Calculated properties

rhombohedral SnPb4SeTe4 [R-3m, No. 166], (11-20) face, t_film = 4.5 Å / r2SCAN+rVV10 / surface energy 0.33 J/m2
SrRu2O6 [P-31m], C substituting for O, 5.56% C / mBEEF / total magnetic moment per cell 4 μB / highest spin magnetic moment among all atomic sites 1.917 μB